Calculated properties

- monoclinic MgSn4ZnO6 in Cm, monoclinic: r2SCAN+D3(BJ) enthalpy of formation -1.53 eV per atom